Calculated properties

compound & case & theory & remark & result \\
\hline
cation-codoped polar orthorhombic Hf0.5Zr0.5O2 containing Sc (9.38% of cation sites) and V (9.38% of cation sites) & 0 GPa, one Hf13Zr13Sc3V3O64 quasirandom supercell, lowest of the unconstrained ferroelectric switching paths found, 32 formula units & HSE06 on r2SCAN+rVV10 geometries & - & calculated band gap Eg (at the transition state) 3.76 eV \\
wurtzite GaN doped with 8.33% Fe on the cation sites & fully relaxed Ga44Fe4N48 supercell, one special quasi-random structure & r2SCAN+rVV10 & the same calculation in HSE06 missed its lab check & calculated band gap Eg (counting any defect levels) 1.42 eV \\
vanadium and nitrogen co-doped monoclinic ZrO2 (P21/c) with cation-site and anion-site dopant fractions of 3.12% and 1.56% respectively & fully relaxed Zr31VO63N supercell, one special quasi-random structure & HSE06 on r2SCAN+rVV10 geometries & not checked against measurements & calculated band gap Eg (counting any defect levels) 3.92 eV \\
Mg-doped monoclinic ZrO2 (P21/c) with Mg on 6.25% of cation sites and charge-compensating vacancies on 3.12% of O sites & in-plane lattice fixed to the polar phase's (111) plane at +2% biaxial strain, most stable orientation of this phase, one Zr30Mg2O62 special quasirandom structure & HSE06 on r2SCAN+rVV10 geometries & not checked against measurements & calculated band gap Eg (counting any defect levels) 5.16 eV \\
polar orthorhombic Hf0.5Zr0.5O2 (No. 29) with 3.12% of the anions replaced by N and 1.56% of the O sites vacant to balance charge & (111)-oriented film at +2% biaxial strain, single Hf16Zr16O61N2 special quasirandom structure & HSE06 on r2SCAN+rVV10 geometries & not checked against measurements & calculated band gap Eg (counting any defect levels) 4.64 eV \\
monoclinic (P21/c) HfO2 with Ag on 6.25% of the cation sites and compensating vacancies on 4.69% of the O sites & stress-free, one quasi-random Hf30Ag2O61 cell & r2SCAN & not checked against measurements & calculated band gap Eg (counting any defect levels) 2.73 eV \\
zinc blende GaN co-doped with 12.5% Li and 12.5% Ta on the cation sites & fully relaxed Ga36Li6Ta6N48 supercell, one special quasi-random structure & PBEsol & the same calculation in HSE06 missed its lab check & calculated band gap Eg (counting any defect levels) 1.03 eV \\
wurtzite GaN with Ca on 33.3% of the cation sites and Nb on 16.7% of the cation sites & stress-free, one quasi-random Ga24Ca16Nb8N48 cell, lowest unconstrained path found for polarization reversal in 48 formula units & HSE06 on r2SCAN+rVV10 geometries & - & calculated band gap Eg (at the transition state) 2.09 eV \\
Hf0.5Zr0.5O2, polar orthorhombic phase (Pca21) & in-plane lattice fixed to the polar phase's (101) plane at 0% biaxial strain, most stable orientation of this phase, one Hf16Zr16O64 special quasirandom structure & HSE06 on r2SCAN+rVV10 geometries & not checked against measurements & calculated band gap Eg 5.72 eV \\
cation-codoped polar orthorhombic Hf0.5Zr0.5O2 containing Y (6.25% of cation sites) and P (6.25% of cation sites) & fully relaxed Hf14Zr14Y2P2O64 supercell, one special quasi-random structure & HSE06 on r2SCAN+rVV10 geometries & not checked against measurements & calculated band gap Eg (counting any defect levels) 5.47 eV \\
Mg/Zr co-substituted wurtzite-type AlN with cation fractions x_Mg = 12.5% and x_Zr = 12.5% and the dopants successively filling adjacent cation planes normal to [0001] & unstressed, Al36Mg6Zr6N48 simulation cell, collective (uniform) polarization switching through a layered hexagonal intermediate structure & HSE06 on r2SCAN+rVV10 geometries & - & calculated band gap Eg (at the transition state) 3.74 eV \\
layered hexagonal (held flat) GaN with Zn on 8.33% of the cation sites and Zr on 8.33% of the cation sites & clamped to the wurtzite phase's (0001) plane at -2% biaxial strain, one quasi-random Ga40Zn4Zr4N48 cell & r2SCAN+rVV10 & the same calculation in HSE06 missed its lab check & calculated band gap Eg (counting any defect levels) 2.03 eV \\
tetragonal P42/nmc Hf0.5Zr0.5O2 with Sc and P substituting 9.38% and 9.38% of the cations, respectively & fully relaxed Hf13Zr13Sc3P3O64 supercell, one special quasi-random structure & HSE06 on r2SCAN+rVV10 geometries & not checked against measurements; the tetragonal cell is distorted, and is tetragonal only on average & calculated band gap Eg (counting any defect levels) 5.68 eV \\
perovskite SrHfO3:Bi,Li (1 Bi_Sr + 1 Li_Sr per 8 f.u.) & lowest-energy ordering sampled, stress-free Pm structure & HSE06 on r2SCAN+rVV10 geometries & not checked against measurements & calculated band gap Eg 5.48 eV \\
polar orthorhombic (Pca21) Hf0.5Zr0.5O2 with Ga on 12.5% of the cation sites and compensating vacancies on 3.12% of the O sites & in-plane lattice fixed to the polar phase's (001) plane at +2% biaxial strain, most stable orientation of this phase, one Hf14Zr14Ga4O62 special quasirandom structure & HSE06 on r2SCAN+rVV10 geometries & not checked against measurements & calculated band gap Eg (counting any defect levels) 5.43 eV \\
antipolar o-ZrO2 (Pbca) with 12.5% Ga cation substitution compensated by 3.12% vacancies on the O sublattice & in-plane lattice fixed to the polar phase's (001) plane at 0% biaxial strain, most stable orientation of this phase, one Zr28Ga4O62 special quasirandom structure & r2SCAN+rVV10 & not checked against measurements & calculated band gap Eg (counting any defect levels) 4.14 eV \\
Sc,H-codoped polar orthorhombic Hf0.5Zr0.5O2 (Pca2₁) with Sc on 3.12% of cation sites and H on 1.56% of anion sites & cell relaxed to zero stress, single Zr16Hf15ScO63H SQS, all units switched together through Pbcm, oxygen penetrating the cation planes & HSE06 on r2SCAN+rVV10 geometries & - & calculated band gap Eg (at the transition state) 5.71 eV \\
polar orthorhombic (Pca21) HfO2 with La on 6.25% of the cation sites and compensating vacancies on 1.56% of the O sites & film orientation (001), biaxial strain -3%, one Hf30La2O63 SQS, switching path: uniform, polar ↔ spacer layer swap & HSE06 on r2SCAN+rVV10 geometries & - & calculated band gap Eg (at the transition state) 5.26 eV \\
Al0.75Sc0.25N, layered hexagonal, buckling suppressed by constraint, Zr dopant on 6.25% and compensating V_cation on 2.08% of cation sites & in-plane lattice fixed to that of wurtzite (0001) at -3% biaxial strain, one Al32Sc12Zr3N48 special quasirandom structure & PBEsol & the same calculation in HSE06 missed its lab check & calculated band gap Eg (counting any defect levels) 1.63 eV \\
cation-codoped polar orthorhombic Hf0.5Zr0.5O2 containing Mg (3.12% of cation sites) and Ta (6.25% of cation sites) & fully relaxed Zr15Hf14Ta2MgO64 supercell, one special quasi-random structure & HSE06 & not checked against measurements & calculated band gap Eg (counting any defect levels) 5.34 eV \\
polar orthorhombic (Pca21) Hf0.5Zr0.5O2 with La on 12.5% of the cation sites and compensating vacancies on 3.12% of the O sites & (001) epitaxial film, 0% biaxial strain, alloy modeled by one Hf14Zr14La4O62 SQS, polarization reversal of 32 formula units along the lowest path found without constraints & HSE06 on r2SCAN+rVV10 geometries & the saddle is unconfirmed & calculated band gap Eg (at the transition state) 5.12 eV \\
anatase polymorph of TiO2 doped substitutionally with 1 Gd (for Ti) and interstitially with 1 H per 16 formula units & lowest-energy ordering sampled, stress-free Pm structure & DD-PBE0 on r2SCAN+rVV10 geometries & not checked against measurements; 4f levels left out & calculated band gap Eg 3.62 eV \\
layered hexagonal ZnO co-doped with 4.17 cat% Na and 4.17 cat% Al, held flat & fully relaxed Zn44Na2Al2O48 supercell, one special quasi-random structure & PBEsol & the same calculation in HSE06 missed its lab check & calculated band gap Eg (counting any defect levels) 0.91 eV \\
Mg/Ta co-doped rocksalt GaN with 8.33% Mg and 4.17% Ta on the cation sites & fully relaxed Ga42Mg4Ta2N48 supercell, one special quasi-random structure & HSE06 on r2SCAN+rVV10 geometries & this method missed its lab check & calculated band gap Eg (counting any defect levels) 2.35 eV \\